TiSn3S2Se6 (P3m1), neutral Se-on-S antisite (site 2 of 2), 36-atom cell, from the pure elements | r²SCAN+D3(BJ) | formation energy: 0.2 eV
BaLa3Ag4 (P4/mmm), neutral La-on-Ba antisite, 32-atom cell, from the pure elements | DFT (PBEsol) | formation energy: -0.3 eV
SnNb₁₄Ta (P4/mmm, no. 123), neutral Nb monovacancy (site 4 of 5), relative to the pure elements, supercell of 32 atoms | r²SCAN+SOC (remark: doubtful: it includes the strain energy of another functional's geometry) | formation energy: 2.4 eV
ordered ScP₀.₅As₀.₅ (P6₃/mmc, no. 194), neutral P monovacancy, relative to the pure elements, supercell of 32 atoms | PET-OMAD-S (machine-learned potential) | formation energy: 3.6 eV